Computed values

With GFN1-xTB (tight binding), we obtain for In$_5$GaN$_6$ (P31m, no. 157) a C$_{44}$ of 25.67 GPa, an isotropic Poisson ratio (VRH) of 0.325, a hardness (Vickers, empirical estimate) of 4.805 GPa, a polycrystalline longitudinal sound velocity of 4.484 km s⁻¹, a polycrystalline transverse sound velocity of 2.284 km s⁻¹ and a Debye temperature Θ$_D$ from the average sound velocity of 299.2 K.
With PBEsol, we obtain for bismuth antimonate (P$\bar{4}$m2, no. 115) (at 10 GPa) a density of states N(E) averaged over approximately E$_F$ ± 0.2 eV of 0.166 states/eV per atom.
Calculations on Pd4GeSn (P-6m2) with MACE-MPA-0 (machine-learned potential) yield a volume per atom of 16.4 A^3/atom.
Calculations on MgZnO2 (P3m1) with PET-OMAD-S+D3(BJ) (machine-learned potential) yield a volume per atom of 11.6 A^3/atom.